FeNbTe3 (P21/m)
functional: r2SCAN+rVV10
average Bader volume of Fe: 13.7 Å³
average Bader volume of Nb: 15.2 Å³
average Bader volume of Te: 35.0 Å³

NaLuTe2 (P-3m1)
functional: r2SCAN+rVV10
splitting of the top two valence bands: 0.00 eV